Ca₆AuMg (space group C2/m) was studied in GGA-PBEsol (remark: doubtful: it includes the strain energy of another functional's geometry), where its E_f equals -0.15 eV per atom.
An isolated sheet of Sn₄SeS₇ (space group P3m1) (1-layer-thick film) was studied in HSE06@PBE (remark: doubtful), where its electron affinity equals 4.93 eV.
Within GGA-PBE, monoclinic gallia (110) (film 9.0 angstroms in thickness) is found to have a computed Eg^dir of 1.856 eV. Experiment gives bulk Ga2O3 (β, C2/m) a smallest direct gap of 4.9 eV (ARPES).
Within rev-vdW-DF2, InGaSSe (space group Cm) is found to have a harmonic mean of the directional hole effective masses of 0.221 m₀.
Within DFT-LDA, the point defect Ge_Al in GaAlO₃ (space group R3c) (doped with 25% germanium) (remark: doubtful: the moment doesn't fit the electron count, so bands are partly filled on this k-mesh) is found to have a net magnetic moment of the simulation cell (spin only) of 0.612 Bohr magnetons and a largest atomic spin magnetic moment of 0.354 Bohr magnetons.
Within r²SCAN, the (101) surface of Ta2Si (space group I4/mcm) (9.8 Å film) is found to have a mean density of states in a window of roughly ±0.2 eV centred on EF of 0.757 states/eV per atom.
Within GGA-PBEsol, Ta₃CN₂ (010) (space group Cm) (film 5.9 angstroms in thickness) is found to have a work function φ of 4.42 eV.
B3 zinc(II) oxide was studied in HSE06@PBE, where its computed largest spacing between adjacent energy levels near the Fermi level equals 2.456 eV and its computed HOMO-LUMO gap equals 2.456 eV. Experiment gives it a band gap of 3.27 eV (zinc blende).